* adsorbate-free Mo(110) paired with hydroxylated monoclinic-phase ZrO<sub>2</sub>(-111) bearing 4.5 bridging OH per square nanometre, initial uptake of MoO2Cl2 after the inhibitor 3-hexyne (100 Pa; a layer with a one-molecule gap in each cell wherever it stays), precursor at 10 Pa: transition-state theory on rev-vdW-DF2//r2SCAN+rVV10 (no better than guessing on published processes) (remark: this method missed its lab check on sticking probabilities; first steps on ideal surfaces, not a film's selectivity; this approach missed its lab check on selectivity; uptake on Mo(110) may be too high; uptake on ZrO2 is rough) log10(R_Mo(110)/R_ZrO<sub>2</sub>) for uptake at 250 °C 0.0, log10(R_Mo(110)/R_ZrO<sub>2</sub>) for uptake at 400 °C 0.0, log10(R_Mo(110)/R_ZrO<sub>2</sub>) for uptake at 550 °C 0.0